DFT results

When the band of the Si-C stretch of C bonded to two C and Si (mixed with the C-C stretch of CH bonded to two C; bend of CH bonded to two C; one mode per cell) at the reacting site after the step O-H* + SiPh(OMe)3 → O-SiPh(OMe)2* + MeOH on amorphous SiO2 with 4.1 OH/nm² (simulation cell of 1.5 nm²) is calculated with rev-vdW-DF2 (remark: one small patch, and a learned potential made the glass; the product may have lower forms), the mean bond length ⟨r⟩ of the stretching bonds is 1.842 Å.